Hf6CO2 (space group P-31m) / HSE / elastic stiffness c33: 318.8 GPa / elastic stiffness c44: 58.37 GPa / Hill-averaged Poisson ratio: 0.311 / polycrystalline longitudinal elastic wave velocity vl: 4.626 km s⁻¹ / aggregate shear-wave velocity VS: 2.423 km s⁻¹ / Debye temperature from elastic constants: 322.8 K
carbon diselenide (space group P4_2/mnm) / optPBE-vdW / elastic stiffness c33: 6.65 GPa / elastic stiffness c44: 2.43 GPa / Hill-averaged Poisson ratio: 0.360
ZrPt4Se8Te2 (space group P3m1), lattice parameters set to VPt4Se8Te2 values / r2SCAN+D3(BJ) / elastic stiffness c33: 41.00 GPa / elastic stiffness c44: 29.17 GPa / Hill-averaged Poisson ratio: 0.251
BiGaCl6 (space group R-3) / r²SCAN / elastic stiffness c33: 60.40 GPa / elastic stiffness c44: 27.50 GPa / Hill-averaged Poisson ratio: 0.238 / polycrystalline longitudinal elastic wave velocity vl: 3.664 km s⁻¹ / aggregate shear-wave velocity VS: 2.148 km s⁻¹ / Debye temperature from elastic constants: 242.4 K
YScSb (space group P4/nmm) / r²SCAN / elastic stiffness c33: 156.8 GPa / elastic stiffness c44: 41.95 GPa / Hill-averaged Poisson ratio: 0.244 / polycrystalline longitudinal elastic wave velocity vl: 4.963 km s⁻¹ / aggregate shear-wave velocity VS: 2.886 km s⁻¹ / Debye temperature from elastic constants: 323.1 K
La2Rh3Ag (space group R-3m) / GGA-PBEsol / elastic stiffness c33: 202.3 GPa / elastic stiffness c44: 27.84 GPa / Hill-averaged Poisson ratio: 0.372 / polycrystalline longitudinal elastic wave velocity vl: 4.252 km s⁻¹ / aggregate shear-wave velocity VS: 1.918 km s⁻¹ / Debye temperature from elastic constants: 242.0 K
CuZnAs (space group P6_3mc) / r²SCAN / elastic stiffness c33: 104.8 GPa / elastic stiffness c44: 20.37 GPa / Hill-averaged Poisson ratio: 0.334 / polycrystalline longitudinal elastic wave velocity vl: 4.359 km s⁻¹ / aggregate shear-wave velocity VS: 2.175 km s⁻¹ / Debye temperature from elastic constants: 278.3 K
CaTa2O6 (space group P4/mmm), on the lattice of SrTa2O6 / HSE / elastic stiffness c33: 428.6 GPa / elastic stiffness c44: 65.74 GPa / Hill-averaged Poisson ratio: 0.286 / polycrystalline longitudinal elastic wave velocity vl: 7.133 km s⁻¹ / aggregate shear-wave velocity VS: 3.905 km s⁻¹ / Debye temperature from elastic constants: 542.4 K
Pt6CdAl (space group P4/mmm) / r²SCAN / elastic stiffness c33: 292.2 GPa / elastic stiffness c44: 94.20 GPa / Hill-averaged Poisson ratio: 0.360 / polycrystalline longitudinal elastic wave velocity vl: 4.262 km s⁻¹ / aggregate shear-wave velocity VS: 1.992 km s⁻¹ / Debye temperature from elastic constants: 268.2 K
K3TeO3F3 (space group R3) / r²SCAN / elastic stiffness c33: 42.01 GPa / elastic stiffness c44: 20.76 GPa / Hill-averaged Poisson ratio: 0.303 / polycrystalline longitudinal elastic wave velocity vl: 4.235 km s⁻¹ / aggregate shear-wave velocity VS: 2.252 km s⁻¹ / Debye temperature from elastic constants: 291.0 K
Hf5Al2N3 (space group R-3m) / GGA-PBEsol / elastic stiffness c33: 297.9 GPa / elastic stiffness c44: 138.4 GPa / Hill-averaged Poisson ratio: 0.217 / polycrystalline longitudinal elastic wave velocity vl: 5.553 km s⁻¹ / aggregate shear-wave velocity VS: 3.339 km s⁻¹ / Debye temperature from elastic constants: 450.1 K
ordered LiVSe0.5Te1.5 (space group P3m1), under 4 GPa / r²SCAN / elastic stiffness c33: 111.5 GPa / elastic stiffness c44: 44.43 GPa / Hill-averaged Poisson ratio: 0.241 / polycrystalline longitudinal elastic wave velocity vl: 4.599 km s⁻¹ / aggregate shear-wave velocity VS: 2.688 km s⁻¹ / Debye temperature from elastic constants: 330.9 K
Nb2RuCu3 (space group P63/mmc) / r²SCAN / elastic stiffness c33: 317.8 GPa / elastic stiffness c44: 71.69 GPa / Hill-averaged Poisson ratio: 0.363 / polycrystalline longitudinal elastic wave velocity vl: 5.485 km s⁻¹ / aggregate shear-wave velocity VS: 2.546 km s⁻¹ / Debye temperature from elastic constants: 354.1 K
TaTi5Pt2 (space group P-4m2) / GGA-PBEsol / elastic stiffness c33: 336.6 GPa / elastic stiffness c44: 68.83 GPa / Hill-averaged Poisson ratio: 0.307 / polycrystalline longitudinal elastic wave velocity vl: 5.240 km s⁻¹ / aggregate shear-wave velocity VS: 2.765 km s⁻¹ / Debye temperature from elastic constants: 367.6 K
NbRu2Al3 (space group P4/mmm) / GGA-PBEsol / elastic stiffness c33: 263.5 GPa / elastic stiffness c44: 125.8 GPa / Hill-averaged Poisson ratio: 0.269 / polycrystalline longitudinal elastic wave velocity vl: 6.689 km s⁻¹ / aggregate shear-wave velocity VS: 3.760 km s⁻¹ / Debye temperature from elastic constants: 513.8 K
RbInAsH (space group P6_3mc) / vdW-DF3-opt1 / elastic stiffness c33: 36.25 GPa / elastic stiffness c44: 20.64 GPa / Hill-averaged Poisson ratio: 0.239 / polycrystalline longitudinal elastic wave velocity vl: 3.514 km s⁻¹ / aggregate shear-wave velocity VS: 2.058 km s⁻¹ / Debye temperature from elastic constants: 230.2 K